{"formula": "Ge on Ta's site in amorphous Ta50N32O18", "case": "mean over sites", "xc": "RPBE on r²SCAN geometries", "remark": "not checked against measurements; a learned potential made the glass; some hops differ from the host atom's; only 2 sites gave a value; sites were chosen for an easy hop of the host's atom", "E_bind to an adjacent Ta vacancy (> 0 for attraction) [eV]": -0.38, "ΔQ relative to Ta self-diffusion (ΔEm − Eb, vacancy mechanism, Eb > 0 for attraction) [eV]": 0.18}
{"formula": "amorphous Ga2O3", "case": "Ga atom (bonded to 5 O; 3.53 Å from the defect) at interstitial H (charge -1; as H on metal; nearest metals Ga at 1.7 Å, Ga at 1.9 Å, Ga at 2.8 Å, Ga at 3.2 Å and Ga at 3.3 Å)", "xc": "HSE06 on r²SCAN geometries", "remark": "such values missed their lab check; a learned potential made the glass; usually not the lowest form at this charge", "⁷¹Ga quadrupolar coupling constant C_Q [MHz]": -26.5}
{"formula": "amorphous indium gallium zinc oxide with an atomic ratio of In:Ga:Zn = 3:1:1", "case": "In atom (bonded to 5 O; 3.90 Å from the defect) at an O vacancy holding two H (charge 0; as two H on metals; the missing O was bonded to 2 In and 1 Ga; nearest metals In at 1.8 Å, Ga at 2.0 Å, In at 2.9 Å, Zn at 3.1 Å and In at 3.3 Å)", "xc": "LAK on r²SCAN geometries", "remark": "such values missed their lab check, which had only other elements; a learned potential made the glass; includes a lasting rearrangement of the glass", "¹¹⁵In NMR quadrupolar coupling parameter C_Q [MHz]": -256}
{"formula": "perovskite CaTiO3 with 6 Ca replaced by Ba and 6 Ti by Zr in a supercell of 8 formula units", "case": "one quasi-random cell, stress-free, space group P1", "xc": "DFT (PBEsol)", "remark": "not checked against measurements", "Gamma-point frequency of the top optical branch (40-atom cell, nonanalytic term omitted) [cm^-1]": 792}
{"formula": "gaseous Y(NMe2)2(OH)", "case": "name: bis(dimethylamido)(hydroxo)yttrium", "xc": "ωB97X-D3(BJ)", "ZPE correction [eV]": 4.750}
{"formula": "amorphous In-Ga-Zn oxide (In:Ga:Zn = 1:3:6)", "case": "In atom (with a share of the trapped electrons; neighbours O at 2.13, 2.17, 2.27 and 2.36 Å; nearest metal Zn at 2.61 Å; 5.11 Å from the defect) at an O vacancy holding one H (charge -1; as H on metal; the missing O was bonded to 1 Ga and 2 Zn; nearest metals Ga at 1.8 Å, Zn at 1.9 Å, Zn at 2.5 Å, Ga at 2.9 Å and Zn at 3.4 Å)", "xc": "r2SCAN meta-GGA", "remark": "a learned potential made the glass; it may ionize in a larger cell; metals trap two of the electrons, and in HSE06 such forms are almost never as stable as charge +1", "excess s-electron population in the atomic sphere over that of the same atom in the absence of the defect": 0.20}
{"formula": "pristine (-111) facet of m-HfO2", "case": "C atom (bonded to 3 H and N; C-N 1.44 Å; one of 7 alike) of intact adsorbed Sn(NMe2)4, coverage 0.76 per nm²", "xc": "PBEsol ΔSCF on r²SCAN+rVV10 geometries", "remark": "its lab check passed, but had no case like this", "binding energy Eb of the carbon 1s level with respect to the vacuum level of the surface without adsorbates (calibrated to one measured line) [eV]": 290.15}
{"formula": "gas-phase conversion of WO2(NH2)Cl to WO2(NH2)2 via protonolysis by NH3 with release of HCl", "xc": "CCSD(T)//ωB97X-D3(BJ)", "remark": "the same calculation in ωB97M-V missed its lab check on activation energies; its basis overbinds saddles with such heavy atoms, so the barrier is probably too low", "Δ‡H at 298 K (singlet PES, referenced to separated reactants) [kJ mol⁻¹]": 54.5}
{"formula": "gaseous TiF2Cl", "case": "name: chlorodifluorotitanium", "xc": "binary-encounter-Bethe (BEB) theory on Hartree-Fock orbitals with an ωB97M-V threshold", "remark": "not checked against measurements", "maximum total EI cross section [Å²]": 7.67, "peak position of the electron-impact ionization cross section [eV]": 94}
{"formula": "reaction Ni(CH2CHCH2)(Cp)* → Ni(cyclo[CCHCHCHCH])(CH2CHCH2)* + H* on Ni/Si-terminated NiSi(111) precovered with 2.6 N(CH3)2 per nm²", "case": "1.16 nm² cell", "xc": "optB88-vdW//rev-vdW-DF2", "remark": "the same calculation in rev-vdW-DF2 missed its lab check on clean surfaces' barriers; the barrier may be too high, as the path starts above the reactants' lowest state; the layer rearranges into a higher form than its reference, and a lower one may exist; it binds differently on the clean surface", "ETS(covered) − ETS(clean), both relative to the gas phase [eV]": 0.65}
{"formula": "zinc-blende ZnS", "case": "Ni(Zn) center", "xc": "HSE06 hybrid DFT", "remark": "this method missed its lab check on levels", "zero-phonon line for hole capture in charge state -1 [eV]": 2.29, "lattice relaxation energy for hole capture by the -1 charge state [eV]": 0.27, "⟨ħω⟩ (h⁺ capture, initial q = -1) [meV]": 28, "HR factor S, lower limit (h⁺ capture, charge state -1)": 9.4, "classical activation barrier to radiationless hole capture at a centre of charge -1 [eV]": 3.84, "emission peak energy for radiative hole capture in charge state -1 [eV]": 2.02}
{"formula": "diffusion of the interstitial H along the coincidence interface of C54 TiSi2(001) with Ru(0001)", "case": "matched at 1:3 surface cells, rotated by 29.9°, Ru strained by 2% and 1.4%, with a the shortest axis and c the longest", "xc": "DFT (PBEsol)", "remark": "the same calculation in r2SCAN missed its lab check; an idealized interface; the defect probably lies lower away from the interface", "defect segregation energy with respect to bulk TiSi2 (negative = bound) [eV]": -0.10}
{"formula": "the reaction HI* → H* + I* on Mo(110) precovered with 2.7 CH2CHCH2 per nm²", "case": "1.12 nm² cell", "xc": "RPBE//rev-vdW-DF2", "remark": "not checked against measurements", "reaction energy with each species adsorbed separately [eV]": -2.42}
{"formula": "bare RuAl(110) surface", "case": "ordered monolayer of the thiol C12H23F3S (R-SH → RS* + ½ H2, R = 12,12,12-trifluorododecyl), 3.99 molecules per nm², 1 per cell", "xc": "rev-vdW-DF2", "remark": "this kind of calculation missed its lab check; r2SCAN+rVV10's magnetism here may be an artefact; such tilts were far too large", "polar angle of the tail axis measured from the substrate normal [degrees]": 43}
{"formula": "CoSi2 (cobalt disilicide)", "sg": "Fm-3m, cubic", "case": "Cr(Co) center, rich limits set by the pure elements or spontaneous vacancies, ignoring other compounds", "xc": "RPBE on r²SCAN geometries", "remark": "not checked against measurements", "solution energy of Cr under Co-rich conditions, relative to bulk Cr [eV]": 2.29, "solution energy of Cr under Si-rich conditions, relative to bulk Cr [eV]": 1.05}
{"formula": "(111) surface of bixbyite Y2O3, initially bare, after O→S exchange of 6.2 per square nanometre", "case": "reaction O(surface) + H2S(g) → S(surface) + H2O(g), 1.94 nm² cell", "xc": "r²SCAN+rVV10", "remark": "not checked against measurements; a rebuilt layer, which a real surface needn't reach", "mean energy of reaction for building up this coverage from zero [eV]": 0.08, "mean ΔE_rxn from 4.6 nm⁻² up to this coverage [eV]": 0.23}